Calculated properties

According to r²SCAN, the (10-10) surface of TiCrC2 in R-3m (3.4 Å film) (remark: doubtful) has a work function of 3.99 eV. At the PBE+D3(BJ) level, a two-dimensional structure of NbWS2Se2 in Pm, No. 6 (2-layer stack) shows a work function of 5.55 eV. At the rev-vdW-DF2 level, RuCoNiGe6 (110) in Imm2, No. 44 (d_slab = 13.1 Å) shows a work function of 4.48 eV. According to r²SCAN, CeNi2Ge2 (100) in I4/mmm, No. 139 (d_slab = 4.1 Å) has a work function of 4.15 eV. According to r²SCAN, Pt2Sn3 (0001) in P6_3/mmc, No. 194 (d_slab = 19.5 Å) has a work function of 4.00 eV. Experiment gives NiSi (Pnma) a work function of 4.82 eV. According to PBEsol, the (100) surface of MnP-type NiSi in Pnma (10.4 Å film) has a work function of 4.90 eV. At the PBEsol level, a (001) film of W2Re (about 13 Å thick ({110} on the underlying cubic axes), with Mo for the outermost W) shows a work function of 4.84 eV. According to r²SCAN, WTiC2 (11-20) in P-6m2, No. 187 (d_slab = 7.2 Å) has a work function of 4.10 eV. According to vdW-DF-cx, a (100)-oriented slab of BaSi (t ≈ 7 Å, outermost Ba atoms replaced with Sr) has a work function of 2.49 eV. In experiments on Cr3B4 (Immm), the work function is 3.14 eV (298 K). At the PBE level, Cr3B4 (100) in Immm, No. 71 (d_slab = 4.4 Å) (remark: doubtful) shows a work function of 4.80 eV. According to vdW-DF-C09, CoAgAl2 (110) in P4/mmm, No. 123 (d_slab = 6.1 Å) (remark: doubtful) has a work function of 4.65 eV. According to PBEsol, θ-Al2Cu (100) in I4/mcm, No. 140 (d_slab = 9.1 Å) has a work function of 4.18 eV.